| Compound | System | Theory | Remark | Formation energy at the Fermi level of the electrode, with fcc Al and hcp Hf as reservoirs [eV] |
|---|---|---|---|---|
| Al_Hf in the TiN(001)–m-HfO2(010)–TiN(001) capacitor stack | monoclinic HfO2 region, 3.3 Å away from the last atomic plane of the electrode at interface 1, bonded to 7×O, 9.4×10¹³ cm⁻² | DFT-HSE06 | one site in one model; a hybrid's energy for a metal is a doubtful reference; not checked against measurements | 1.24 |